Computed values

compound & method & remark & result \\
\hline
Ti(CH3C(CH2)CH3)I3 adsorbed on Al-terminated γ-TiAl(110) & RPBE//rev-vdW-DF2 & the same calculation in rev-vdW-DF2 missed its lab check; some starts fell apart, so it may be short-lived & ΔE$_{form}$ (ref. Ti(s), CH$_4$(g), HI(g), H$_2$(g)) 0.04 eV \\
the gas-phase reaction Ga(SiH3)Cl2 → GaCl2 + SiH3 & a collision-limit estimate on ωB97M(2)//PBE0-D3(BJ) & not checked against measurements & log10 of an upper bound on the high-pressure rate constant in s⁻¹ at 200 °C -14.7; log10 of an upper bound on the high-pressure rate constant in s⁻¹ at 300 °C -9.1; log10 of an upper bound on the high-pressure rate constant in s⁻¹ at 400 °C -5.1 \\